Calculated properties

When a neutral manganese-on-chromium antisite in a sheet of MnCr₂O₈ (33-site supercell) is calculated with DFT (PBEsol) (remark: doubtful), the work function is 7.4 eV.

We ran MACE-MPA-0 (machine-learned potential) on the (001) surface of Mg5In6Ga (Immm) (13.5 Å film) and found that its surface energy is 0.5 J/m².

We ran HSE06 hybrid DFT on neutral interstitial oxygen in orthorhombic NaAuO₂ (No. 63) (48-atom cell, μi = μi(pure element)) (remark: doubtful: it includes the strain energy of another functional's geometry) and found that its formation energy is 1.2 eV.

We ran WC on a (112̄0)-oriented rhombohedral CaScBi₂ surface (No. 166) (film thickness 12.7 Å) and found that its work function is 4.1 eV.

When a thin (001)-oriented layer of Fe₅Co₆Al (≈12-Å-thick layer, film plane {110} in the underlying cubic frame, outermost Co exchanged for Cu) is calculated with r2SCAN meta-GGA, the net magnetic moment is 1.7 μB per atom.

We ran r2SCAN-L on a neutral strontium vacancy in tetragonal Sr₂CaPd₃Sb₄ (No. 115) (30-site supercell) and found that its density of states within about 0.4 eV of the Fermi level is 0.442 states/eV per atom.

When rhombohedral LiSn₃BiTe₅ (No. 160) is calculated with LAK, the mean electron effective mass is 0.26 electron masses.

When the (110) surface of NiBi2 (Pa-3) (9.2 Å film) is calculated with r2SCAN meta-GGA, the work function is 4.1 eV.

We ran r2SCAN meta-GGA on a neutral silicon vacancy (site 3 of 6) in monoclinic Sn₂Si₆C₇Ge (No. 8) (32-atom cell, μi = μi(pure element)) (remark: doubtful: the cell, or its vacuum, may be too small for this result) and found that its formation energy is 4.4 eV.

We ran BEEF-vdW on LuCuO3 (R-3c) and found that its formation energy is -1.9 eV per atom.

When SnGe3 (R-3) is calculated with BLYP (remark: doubtful: it includes the strain energy of another functional's geometry), the formation energy is 0.2 eV per atom.

When a neutral Ni-on-Al antisite in NiAgAl2 (P4/mmm) (32-atom cell, from the pure elements) is calculated with DFT (PBEsol), the formation energy is 0.3 eV.

We ran HSE06 hybrid DFT on a (110)-oriented tetragonal PtPd₄ surface (No. 87) (film thickness 8.7 Å) and found that its density of states within about 0.2 eV of the Fermi level is 0.988 states/eV per atom.

When triclinic Cd₄FeOTeSe₃ (No. 1) is calculated with SevenNet-l3i5 (machine-learned potential), the shear modulus (Hill average) is 11.80 GPa, the Young's modulus (Hill average) is 32.63 GPa, the highest zone-centre vibration of the computed cell is 333.4 cm⁻¹, the energy of mixing from Cd4FeOSe4 and Cd4FeOTe4 in the I-4 structure is 2.259 meV/atom, the Poisson's ratio (Hill average) is 0.383 and the longitudinal speed of sound in a polycrystal is 3.336 km/s.

When a (112̄0)-oriented rhombohedral ScHfN₂ surface (No. 166) (film thickness 4.8 Å) is calculated with r2SCAN meta-GGA, the calculated band gap is 0.0 eV.

When a (010)-oriented orthorhombic Ca₃Mg₂In₂ surface (No. 71) (film thickness 10.0 Å) is calculated with HSE06 hybrid DFT, the density of states within about 0.2 eV of the Fermi level is 0.649 states/eV per atom.

We ran DFT (PBEsol) on Zr substituting for Co in Co (Fm-3m) (1 in 27) and found that its density of states within about 0.4 eV of the Fermi level is 1.144 states/eV per atom, its spin polarisation near the Fermi level is -59.51 % and its largest spin moment on one atom is 1.680 μB.

When a (112̄0)-oriented rhombohedral Ga₄AlN₂As₃ surface (No. 160) (film thickness 7.3 Å) is calculated with r2SCAN meta-GGA, the calculated smallest direct gap is 1.427 eV.

When Mg3Y3RhPd2 (P-62m) is calculated with r2SCAN+D3(BJ)-ATM, the density of states within about 0.2 eV of the Fermi level is 0.682 states/eV per atom.

When a sheet of TaSiTe (P4/nmm) (3 layers) is calculated with HSE06+D3(BJ), the density of states within about 0.2 eV of the Fermi level is 0.330 states/eV per atom.

We ran r2SCAN meta-GGA on a hafnium-for-tungsten substitution in tetragonal WGe₂ (No. 139) (1 of 9 replaced) and found that its density of states within about 0.4 eV of the Fermi level is 0.264 states/eV per atom.

We ran r2SCAN meta-GGA on the (001) surface of Rh2WO6 (P42/mnm) (13.5 Å film) and found that its ionization potential is 4.3 eV.

We ran PBE0 on Ir substituting for W in Ba3W2O9 (R-3c) (1 in 4) (remark: doubtful) and found that its calculated widest gap near the Fermi level is 3.318 eV.

We ran r2SCAN meta-GGA on tetragonal Sn₅CGe₄ (No. 82) and found that its density is 5.799 g/cm³, its mean distance to the nearest neighbour is 2.433 Å, its lattice constant a is 9.312 Å, its lattice constant c is 5.918 Å and its mean distance from Sn to its nearest neighbour is 2.316 Å.

We ran r2SCAN meta-GGA on a titanium-for-vanadium substitution (site 1 of 2) in tetragonal V₄MoRh₅ (No. 123) (doped with 12.5% titanium) and found that its lattice constant a is 2.732 Å, its lattice constant c is 18.40 Å, its mean distance from the doped site to its 12 nearest neighbours is 2.697 Å and its change in volume per atom is 0.917 %.

We ran r2SCAN meta-GGA on a neutral copper vacancy (3-fold site) in rhombohedral MnCu₂TeO₆ (No. 146) (40-site supercell) (remark: doubtful) and found that its net spin moment of the cell is 11 μB and its largest spin moment on one atom is 2.978 μB.

When tetragonal Y₂MnIr₄Si₃ (No. 115) is calculated with PBEsol+DMFT (remark: not the ground state), the largest lasting moment of a d shell in the paramagnet is 3.161 μB and the largest instantaneous moment of a d shell is 3.413 μB.

We ran DFT (PBEsol) on a neutral Cu interstitial in Pb2CdSnSe4 (R-3m) (32-atom cell, from the pure elements) (remark: doubtful) and found that its formation energy is 0.9 eV.

When a (112̄0)-oriented hexagonal ScInAl surface (No. 187) (film thickness 9.3 Å) is calculated with DFT-LDA (remark: doubtful), the density of states within about 0.2 eV of the Fermi level is 0.651 states/eV per atom.

We ran HSE06 hybrid DFT on CsBrF (I4/mmm) and found that its volume is 32 Å³ per atom.

When the (11-20) surface of CoAuIn3 (P3m1) (6.7 Å film) is calculated with HISS, the work function is 4.4 eV.

When monoclinic VH₄O₂ICl (No. 8) is calculated with AM05 (remark: not the ground state), the volume is 15 Å³ per atom.